Ir₂Pd₃(001) in Immm, #71, 6.8 Å film
functional: DFT (PBEsol)
work function φ: 4.89 eV